{"formula": "Si(111):F with one F per top Si", "case": "etch step (*Si)3SiF + HF(g) → (*Si)2SiF2 + *SiH (HF breaking the Si-Si back bond), 1.15 nm² cell", "xc": "RPBE//r2SCAN+rVV10", "remark": "not checked against measurements", "E_ads of the reactant prior to reaction (more negative = stronger binding) [eV]": 0.16, "reaction energy ΔEr from the isolated reactants to the product [eV]": 0.10}
{"formula": "breakup of the free negative ion MoH(CO)⁻ into Mo(CO) and H⁻ fragments", "xc": "ωB97M-V//ωB97X-D3(BJ)", "remark": "not checked against measurements; a ground state's spin is unsure", "dissociation energy at 0 K [eV]": 3.08}
{"formula": "CuAl2", "sg": "I4/mcm", "case": "Ti-O pair (Ti on Al's site and interstitial O), θ phase structure, 96-site supercell, 2.05 Å apart, sharing no host neighbours, O beside 3 Al", "xc": "DFT (r2SCAN)", "remark": "not checked against measurements; the interaction reaches far, so further shells and periodic images may matter; may not be converged with the k-mesh", "E_bind (> 0 attractive, < 0 repulsive) [eV]": -0.043}
{"formula": "isolated neutral B–F atom pair", "case": "lowest electronic state found, relative to the separate atoms", "xc": "scalar-relativistic PBE0", "remark": "not checked against measurements", "interatomic potential at 0.05 Å [eV]": 9367.2, "interatomic potential at 0.07 Å [eV]": 6008.1, "interatomic potential at 0.1 Å [eV]": 3614.7, "interatomic potential at 0.125 Å [eV]": 2553.0, "interatomic potential at 0.15 Å [eV]": 1877.4, "interatomic potential at 0.2 Å [eV]": 1101.8}
{"formula": "the reaction P2* → 2 P* on Ir(211)", "xc": "harmonic transition-state theory on optB88-vdW//rev-vdW-DF2", "remark": "the same calculation in rev-vdW-DF2 missed its lab check on barriers; a pose with a barely broken bond is lower", "log10 k_fwd (s⁻¹) at 200 °C": 12.6, "log10 k_fwd (s⁻¹) at 300 °C": 12.6, "log10 k_fwd (s⁻¹) at 400 °C": 12.6}
{"formula": "α-cristobalite SiO2(101) surface with 4.9 single silanol groups per nm²", "case": "surface O atom (bonded to H, and to Si of the adsorbate; accepting an H bond from O, donating an H bond to O; 0.8 Å above the adsorbate-free surface's top heavy atom) beside reacted SiCl2 (turned into Cl2HOSi (with OH from the slab, on Si)), coverage 0.61 per nm²", "xc": "HSE06 ΔSCF on r2SCAN+rVV10 geometries", "remark": "its lab check passed, but had no case like this; other products may be lower", "O 1s binding energy (referenced to the vacuum level of the adsorbate-free surface, calibrated to one measured line) [eV]": 538.22, "O 1s CLS relative to the substrate component [eV]": 0.27}
{"formula": "amorphous InGaZnO4 generated with a cooling rate of 3 K/ps", "case": "O atom (of those within 4 Å) whose 1s level changes most at interstitial H (charge -1)", "xc": "HSE06 on r2SCAN geometries", "remark": "such values missed their lab check; a learned potential made the glass; most sites include a lasting rearrangement of the glass; most sites probably have a lower form", "¹⁷O C_Q magnitude (mean of 28 sites) [MHz]": 4.02, "lower end of the range of ¹⁷O C_Q magnitudes across 28 sites [MHz]": 2.10, "maximum magnitude of the ¹⁷O quadrupolar coupling constant C_Q over 28 sites [MHz]": 6.24, "¹⁷O C_Q magnitude std. dev. (1σ, 28 sites) [MHz]": 1.15, "mean magnitude of the ¹⁷O quadrupolar coupling constant C_Q over the 3 sites coordinated by 2 Ga and 1 Zn [MHz]": 4.51, "size of the quadrupole coupling C_Q of ¹⁷O (mean over the 5 sites where it's bonded to 2 In, 1 Ga and 1 Zn) [MHz]": 3.55}
{"formula": "β-Si3N4(0001) with 6.0 OH and 6.0 NH per nm², carrying the product of O-H* + MoO2Br2 → O-MoO2Br* + HBr", "case": "reaction MoO2Br* + H2 → MoHO2* + HBr, 1.50 nm² cell", "xc": "r2SCAN+rVV10", "remark": "the reference surface relaxed to a lower form; the slab has a lower form", "dTS(H–Br) of the bond formed in the reaction [angstrom]": 1.63, "dTS(Mo–H) of the bond formed in the reaction [angstrom]": 1.81, "H-H separation in the transition state, bond broken in the reaction [angstrom]": 1.10, "Mo–Br separation at the saddle point for the bond that breaks [angstrom]": 2.94, "lower limit of the transition-state imaginary frequency [cm^-1]": 231, "ZPE correction to the transition-state energy, relative to the separated reactants [eV]": 0.08}
{"formula": "monoclinic ZrO2, space group P21/c, doped with lanthanum (12.5% of cation sites) and containing 3.12% compensating oxygen vacancies", "case": "stress-free, one quasi-random Zr28La4O62 cell", "xc": "r2SCAN+rVV10", "mass density ρ [g/cc]": 5.849, "effective phonon frequency of the polar modes [cm^-1]": 321}
{"formula": "gaseous Fe(C2H4)(CO)4⁺", "case": "doublet, cation of: tetracarbonyl(ethylene)iron", "xc": "ωB97X-D3(BJ)", "zero-point vibrational energy [eV]": 2.409}
{"formula": "Heusler MgNi2In", "sg": "Fm-3m", "case": "r2SCAN structure", "xc": "PBEsol + Boltzmann transport with a constant mean free path", "remark": "not checked against measurements", "orbital MR (B ⊥ I, Bλ = 100 T nm, three-axis average) [%]": 1.3, "orbital MR (B ⊥ I, Bλ = 1000 T nm, three-axis average) [%]": 25, "three-axis-averaged longitudinal orbital magnetoresistance at Bλ = 100 T·nm [%]": 0.14, "three-axis-averaged longitudinal orbital magnetoresistance at Bλ = 1000 T·nm [%]": 4.4}
{"formula": "rhombohedral yttrium oxide fluoride", "case": "point defect Mo_i", "xc": "hybrid DFT (HSE06)", "remark": "a lower state may be missing; this method missed its lab check on levels", "PL band width W(300 K) for hole capture by the +1 state [eV]": 0.67}
{"formula": "monoclinic zirconium oxide", "case": "Zr-vacancy-assisted migration of Zr-site Sn, path: the lowest for long-range travel along one line, charge -4", "xc": "DFT-PBEsol", "remark": "a rival form or path lies close; not checked against measurements", "migration volume (positive if pressure raises the barrier) [Å^3]": -4.7, "biaxial strain sensitivity of the activation energy for migration, (001) plane, tension positive [meV/%]": -9, "slope of the hopping barrier versus tensile strain for uniaxial loading along [100] [meV/%]": 38}
{"formula": "zinc blende gallium(III) arsenide", "case": "point defect Ni_Ga", "xc": "r2SCAN with HSE06 band edges", "remark": "a charge may not be stable; this method missed its lab check", "lowest value of q among the stable charge states [e]": -2}
{"formula": "hexagonal LaRh3Si2", "sg": "P6/mmm, no. 191", "case": "r2SCAN structure", "xc": "DFT (r2SCAN)", "ballistic conductance per unit area across the (0001) plane [×10¹⁵ S/m²]": 0.673, "ballistic conductance per unit area across the (10-10) plane [×10¹⁵ S/m²]": 0.238, "ballistic conductance per unit area across the (11-20) plane [×10¹⁵ S/m²]": 0.239, "ballistic conductance per unit area across the (10-11) plane [×10¹⁵ S/m²]": 0.571}
{"formula": "tetragonal P4mm BaTiO3(001) slab between two Co-terminated CoAl(001) contacts held at the same potential", "case": "17 cation planes thick, ending in BaO, CsCl-type CoAl strained to fit the film, abrupt single-domain model", "xc": "r2SCAN+rVV10", "remark": "this method missed its lab check; sensitive to spin; carriers spilled into the film in r2SCAN+rVV10, so barriers and fields reflect a pinned band edge, not the interface; includes any change in the interface's bonding", "electron barrier change ΔΦn upon polarization switching (away from the electrode minus toward it) [eV]": 0.76, "ΔφBn on switching P from pointing toward the electrode to pointing away from it, scaled to the thick-film limit [eV]": 1.06, "effective screening length λ_eff [angstrom]": 0.137}